Computed values

r2SCAN predicts that arsenic on a silicon site at an antiphase domain boundary lying on (110) in SiC (space group #216) (after sliding sideways from the ideal structure, charge +1) has a distance from As to its nearest atom (on the site nearest the fault plane) of 1.916 Å and a distance from As to its nearest atom (far from the fault) of 1.929 Å.

r2SCAN gives As on Ge's site at the 30° Shockley partial in Ge (space group Fd-3m) (Burgers vector 1/6⟨112⟩, line along ⟨110⟩, glide plane (111), core structure: glide set, with its core atoms paired along the line, one defect per 16.1 Å of line) a distance from As to its nearest atom (at the core, charge +1) of 2.45 Å, a Löwdin charge of As (at the core, charge +1) of 0.10 e, a distance of its best site from the core's centre (charge +1) of 4.3 Å and an excess Voronoi volume of its best site in the clean core (charge +1) of -4.8 %.

r2SCAN predicts that arsenic on the gallium sublattice at the Ga-core 30° Shockley partial dislocation in GaAs (space group #216) (Burgers vector 1/6⟨112⟩, line along ⟨110⟩, glide plane (111), core structure: glide set, with its core atoms paired along the line, one defect per 16.0 Å of line) has a distance from As to its nearest atom (at the core, charge +2) of 2.43 Å, a Löwdin charge of As (at the core, charge +2) of 0.20 e, a distance of its best site from the core's centre (charge +2) of 0.8 Å and an excess Voronoi volume of its best site in the clean core (charge +2) of -1.0 %.